Crystal & Space group & System & Functional & N(E) within ~0.4 eV of E$_F$ [states/eV per atom] \\
\hline
D022 TaAl3 & I4/mmm & Li substituting for Ta, 1 in 9 & DFT-LDA & 0.219 \\